Within HSE06 on r2SCAN geometries, As-substituted 3C-SiC (F-43m) at a doping level of 1.5×10²¹ atoms/cm³ (3.12% of C lattice positions) (periodic array of neutral dopants, at the undoped r2SCAN lattice, no spin-orbit coupling) (remark: not checked against measurements; the Fermi level is uncertain) is found to have an electron Fermi energy referenced to the conduction band edge of 0.587 eV. Within rev-vdW-DF2, HCN* → CN* + H* on the Mo/Si-terminated (110) surface of tetragonal MoSi2 (remark: a much lower path may exist) is found to have a carbon-hydrogen distance in the activated complex (bond being broken) of 1.61 angstrom, a magnitude of the TS imaginary frequency with the slab atoms held fixed of 712 1/cm, a net atomic Bader charges summed over the adsorbate in the transition state of -1.21 e and a ZPE correction to the forward barrier of -0.18 eV. Within r2SCAN meta-GGA, an H atom (neighbours In at 1.98 Å (which has 5 O), In at 2.00 Å (5 O); nearest O at 2.46 and 2.60 Å) at an O vacancy holding one H (charge 0; as H on metal; the missing O was bonded to 1 In and 2 Ga; nearest metals Ga at 1.8 Å, Ga at 1.9 Å, In at 2.2 Å, Ga at 3.5 Å and Ga at 3.8 Å) in amorphous In-Ga-Zn oxide (In:Ga:Zn = 2:3:1) (remark: a learned potential made the glass; this form is never the stable one in HSE06) is found to have a s contribution to the local spin moment in the PAW sphere of 0.020 electrons. the acid dissociation [VOCl2(H2O)3]⁺ ⇌ [VOCl2(OH)(H2O)2] + H⁺ in water was studied in DLPNO-CCSD(T)/CBS//B3LYP-D4 plus ωB97M-V/SMD solvation with no outer waters and a literature proton hydration energy (remark: the same calculation in ωB97M-V/SMD missed its lab check; the method's mean absolute error on like measurements is 4.4 log units), where its acid dissociation exponent at 25 °C equals -10.3. the dissociation of adsorbed CH3N(C)CH2CH2N(C)CH3 into adsorbed CH3N(C)CH2CH2N(C)CH2 and H on the Al/Co-terminated CoAl(110) surface was studied in r2SCAN+rVV10//rev-vdW-DF2 (remark: not checked against measurements; the slab's lower magnetic state isn't used), where its ΔE of reaction with adsorbates at infinite separation equals 0.30 eV. Within B2GP-PLYP-D3(BJ)//ωB97X-D3(BJ), the gas-phase dissociative electron attachment e⁻ + MoCp2H → MoCp2 + H⁻ (remark: not checked against measurements) is found to have a thermochemical onset at 0 K of 2.21 eV. Ru in place of one Ni atom 1.7 Å below the ferromagnetic Ni(100) surface was studied in BEEF-vdW on rescaled rev-vdW-DF2 geometries (remark: the same calculation in rev-vdW-DF2 missed its lab check on pure metals), where its reaction energy for substituting Ru for Ni, consuming solid Ru and forming ferromagnetic solid Ni equals 0.39 eV and its impurity segregation energy, E(this site) − E(same site type 5.2 Å deep) equals -0.05 eV. Within r2SCAN on HSE06 geometries, In on Hf's site next to a vacancy of O in monoclinic HfO2 [P21/c] (charge 0, spin 1/2, on the O site with 3 Hf at a mean 2.08 Å, about C1 symmetry, nucleus: O with 4 Hf at 2.13 to 2.32 Å, 4.11 Å from the atom with the most spin) (remark: this charge is never the stable one; in a test radical the isotropic part was over 25% off the all-electron value) is found to have an isotropic hyperfine interaction with the oxygen-17 nucleus of -17.0 MHz and a ¹⁷O anisotropic hfi parameter (A∥ − a)/2 of -4.32 MHz.